Relaxed structures from a DFT study of these cases:
- a 2-atom Zn cluster on hydroxylated monoclinic HfO2(-111), with 2.3 terminal OH and 2.3 bridging OH per nm²
- a single Zn adatom on hydroxylated monoclinic HfO2(-111), with 2.3 terminal OH and 2.3 bridging OH per nm²
- a 3-atom Zn cluster on hydroxylated monoclinic HfO2(-111), with 2.3 terminal OH and 2.3 bridging OH per nm²
- a 4-atom Zn cluster on hydroxylated monoclinic HfO2(-111), with 2.3 terminal OH and 2.3 bridging OH per nm²
- a 5-atom Zn cluster on hydroxylated monoclinic HfO2(-111), with 2.3 terminal OH and 2.3 bridging OH per nm²
- a 6-atom Zn cluster on hydroxylated monoclinic HfO2(-111), with 2.3 terminal OH and 2.3 bridging OH per nm²

They can include metastable forms and reference structures, such as a clean host or a free molecule. Learned potentials proposed many of the starting structures, and made any amorphous part.

A slab (H12Hf36O78Zn6), relaxed in rev-vdW-DF2 with the first 45 atoms held:
132
Lattice="11.8704 0 0 -4.9449 11.0328 0 0 0 29.8" pbc="T T F"
H 5.752 0.768 2.002
H 0.146 4.445 2.002
H 6.412 8.123 2.002
O 6.536 0.736 2.554
O 0.931 4.414 2.554
O 7.197 8.091 2.554
H 7.313 2.318 2.788
H 1.708 5.995 2.788
H -3.897 9.673 2.788
O 7.826 3.063 3.194
O 2.221 6.74 3.194
O -3.384 10.418 3.194
O 10.59 0.437 3.717
O 4.985 4.115 3.717
O -0.62 7.792 3.717
O 4.18 0.523 3.891
O -1.425 4.201 3.891
O 4.84 7.878 3.891
O 1.743 1.993 4.308
Hf 9.5 2.306 4.263
O 8.008 5.67 4.308
Hf 3.895 5.984 4.263
O 2.403 9.348 4.308
Hf -1.71 9.662 4.263
Hf 6.26 0.164 4.484
O 8.253 0.694 4.527
Hf 3.756 2.563 4.467
Hf 0.655 3.842 4.484
O 2.648 4.372 4.527
Hf -1.849 6.241 4.467
Hf 6.92 7.519 4.484
O -2.957 8.05 4.527
Hf 4.416 9.918 4.467
Hf 0.508 0.409 4.787
Hf 6.773 4.087 4.787
Hf 1.168 7.764 4.787
O 5.818 2.115 5.187
O 0.212 5.793 5.187
O 6.478 9.47 5.187
O -0.556 2.245 5.378
O 5.71 5.923 5.378
O 0.105 9.6 5.378
O 8.502 3.201 5.728
O 2.897 6.879 5.728
O -2.708 10.556 5.728
O 3.697 2.768 6.448
O 4.354 10.122 6.447
O -1.91 6.446 6.453
O 6.617 0.148 6.801
O 1.009 3.832 6.81
O 7.28 7.5 6.809
O 0.205 0.298 6.958
O 6.47 3.974 6.955
O 0.865 7.647 6.958
Hf 5.494 1.976 7.31
Hf -0.123 5.657 7.319
Hf 6.153 9.333 7.31
O 4.223 0.412 7.638
Hf -0.268 2.28 7.596
O -1.387 4.088 7.641
Hf 5.998 5.954 7.568
O 4.88 7.766 7.633
Hf 0.395 9.631 7.572
O 9.626 1.677 7.7
O 4.013 5.354 7.688
O -1.58 9.027 7.697
Hf 8.508 3.486 7.775
Hf 2.902 7.168 7.764
Hf -2.704 10.842 7.767
Hf 8.359 0.114 8.016
Hf 2.755 3.786 8.013
Hf -2.844 7.466 8.032
O 1.777 1.792 8.377
O 8.027 5.467 8.392
O 2.427 9.144 8.382
O 7.233 1.946 8.54
O -3.975 9.303 8.535
O 1.621 5.623 8.563
O 4.556 3.002 8.883
O -1.053 6.653 8.911
O 5.206 10.353 8.875
O -0.279 2.534 9.642
O 5.957 6.189 9.618
O 0.376 9.89 9.616
O 3.208 7.194 9.948
O 8.806 3.514 9.98
O -2.4 10.869 9.957
O 2.427 3.656 10.13
O -3.184 7.341 10.138
O 3.072 10.997 10.126
Hf 1.465 1.665 10.541
Hf 7.718 5.347 10.543
Hf 2.131 9.034 10.548
O 5.603 1.385 10.778
Hf 1.991 5.605 10.818
O 6.248 8.72 10.752
Hf 7.602 1.915 10.873
Hf 4.495 3.201 10.857
O -0.002 5.064 10.906
Hf -1.123 6.886 10.908
Hf -3.63 9.279 10.868
Hf 5.145 10.548 10.851
O 0.235 0.077 11.04
O 0.914 7.446 11.03
O 6.502 3.767 11.087
Hf 5 7.14 11.099
Hf -0.601 10.839 11.088
Hf -1.284 3.451 11.184
O 9.665 1.518 11.43
O 4.028 5.239 11.493
O -1.551 8.936 11.483
O 3.27 1.661 11.628
O -2.382 5.356 11.603
O 3.917 8.999 11.642
O 0.482 2.642 12.151
O 6.679 6.388 12.174
O 1.069 10.05 12.171
H 0.989 3.336 12.634
H 7.191 7.178 12.551
H 1.593 10.801 12.597
O 7.294 1.31 12.8
O 7.887 8.697 12.789
O 1.746 5.106 12.879
H 8.06 1.347 13.398
H 2.594 5.094 13.358
H -3.27 8.669 13.458
Zn 0.14 5.982 13.942
Zn -0.747 8.432 13.901
Zn 9.978 4.17 13.974
Zn 7.496 4.806 14.628
Zn -2.249 6.779 15.271
Zn 0.126 7.364 16.138
